Formula	Space group	Method	Result
monoclinic Ba3B6O11(OH)2	Pc, no. 7	r2SCAN	rms displacement at 298 K (Ba, a) 0.094 Å; rms displacement at 298 K (Ba, b) 0.093 Å; rms displacement at 298 K (Ba, c) 0.093 Å; rms displacement at 298 K (H, a) 0.159 Å; rms displacement at 298 K (H, b) 0.142 Å; rms displacement at 298 K (H, c) 0.144 Å
orthorhombic indium iodide (InI)	Cmcm, no. 63	r2SCAN+rVV10	rms displacement at 298 K (In, a) 0.225 Å; rms displacement at 298 K (In, b) 0.185 Å; rms displacement at 298 K (In, c) 0.201 Å; rms displacement at 298 K (I, a) 0.154 Å; rms displacement at 298 K (I, b) 0.153 Å; rms displacement at 298 K (I, c) 0.159 Å
orthorhombic MgSeO4	Cmce, no. 64	r2SCAN	rms displacement at 298 K (O, a) 0.118 Å; rms displacement at 298 K (O, b) 0.104 Å; rms displacement at 298 K (O, c) 0.094 Å
RbBrO4	Pnma	r2SCAN	rms displacement at 298 K (O, a) 0.220 Å; rms displacement at 298 K (O, b) 0.227 Å; rms displacement at 298 K (O, c) 0.212 Å
orthorhombic GaSnON	Pca21, no. 29	r2SCAN+rVV10	rms displacement at 298 K (O, a) 0.091 Å; rms displacement at 298 K (O, b) 0.100 Å; rms displacement at 298 K (O, c) 0.090 Å; rms displacement at 298 K (N, a) 0.074 Å; rms displacement at 298 K (N, b) 0.086 Å; rms displacement at 298 K (N, c) 0.071 Å
NiAs-type MgTe	P63/mmc, no. 194	r2SCAN+rVV10	rms displacement at 298 K (Mg, c) 0.114 Å; rms displacement at 298 K (Mg, perpendicular to c) 0.127 Å; rms displacement at 298 K (Te, c) 0.103 Å; rms displacement at 298 K (Te, perpendicular to c) 0.096 Å
SrCa3Te4	Cmmm	r2SCAN+rVV10	rms displacement at 298 K (Te, a) 0.101 Å; rms displacement at 298 K (Te, b) 0.102 Å; rms displacement at 298 K (Te, c) 0.101 Å
monoclinic InSe	C2/m	r2SCAN+rVV10	rms displacement at 298 K (In, a) 0.094 Å; rms displacement at 298 K (In, b) 0.118 Å; rms displacement at 298 K (In, c) 0.150 Å; rms displacement at 298 K (Se, a) 0.116 Å; rms displacement at 298 K (Se, b) 0.109 Å; rms displacement at 298 K (Se, c) 0.126 Å
MoSi2-type FeAl2	I4/mmm	r2SCAN	rms displacement at 298 K (Fe, c) 0.070 Å; rms displacement at 298 K (Fe, perpendicular to c) 0.053 Å; rms displacement at 298 K (Al, c) 0.066 Å; rms displacement at 298 K (Al, perpendicular to c) 0.069 Å
triclinic Dy2Cu(SO4)2(TeO3)2	P-1, no. 2	r2SCAN	rms displacement at 298 K (Dy, a) 0.078 Å; rms displacement at 298 K (Dy, b) 0.075 Å; rms displacement at 298 K (Dy, c) 0.080 Å; rms displacement at 298 K (Cu, a) 0.073 Å; rms displacement at 298 K (Cu, b) 0.097 Å; rms displacement at 298 K (Cu, c) 0.090 Å
double perovskite La2NiPtO6	-	r2SCAN+U	rms displacement at 298 K (Pt, a) 0.055 Å; rms displacement at 298 K (Pt, b) 0.054 Å; rms displacement at 298 K (Pt, c) 0.053 Å; rms displacement at 298 K (O, a) 0.083 Å; rms displacement at 298 K (O, b) 0.088 Å; rms displacement at 298 K (O, c) 0.083 Å
rhombohedral bismuth indium sulfide (Bi3InS6)	R3m, no. 160	r2SCAN+rVV10	rms displacement at 298 K (Bi, c) 0.123 Å; rms displacement at 298 K (Bi, perpendicular to c) 0.098 Å; rms displacement at 298 K (In, c) 0.138 Å; rms displacement at 298 K (In, perpendicular to c) 0.115 Å; rms displacement at 298 K (S, c) 0.115 Å; rms displacement at 298 K (S, perpendicular to c) 0.110 Å
hexagonal Laves phase ZrAl2	-	r2SCAN	rms displacement at 298 K (Zr, c) 0.059 Å; rms displacement at 298 K (Zr, perpendicular to c) 0.060 Å; rms displacement at 298 K (Al, c) 0.076 Å; rms displacement at 298 K (Al, perpendicular to c) 0.072 Å
vanthoffite Na6Mg(SO4)4	-	r2SCAN	rms displacement at 298 K (S, a) 0.095 Å; rms displacement at 298 K (S, b) 0.086 Å; rms displacement at 298 K (S, c) 0.097 Å; rms displacement at 298 K (O, a) 0.125 Å; rms displacement at 298 K (O, b) 0.120 Å; rms displacement at 298 K (O, c) 0.128 Å
ScV(PO4)2	C2/m	r2SCAN+U	rms displacement at 298 K (Sc, a) 0.071 Å; rms displacement at 298 K (Sc, b) 0.086 Å; rms displacement at 298 K (Sc, c) 0.065 Å; rms displacement at 298 K (V, a) 0.065 Å; rms displacement at 298 K (V, b) 0.069 Å; rms displacement at 298 K (V, c) 0.059 Å
orthorhombic MgAlON	Pca21, no. 29	r2SCAN	rms displacement at 298 K (Mg, a) 0.069 Å; rms displacement at 298 K (Mg, b) 0.068 Å; rms displacement at 298 K (Mg, c) 0.075 Å; rms displacement at 298 K (Al, a) 0.058 Å; rms displacement at 298 K (Al, b) 0.060 Å; rms displacement at 298 K (Al, c) 0.060 Å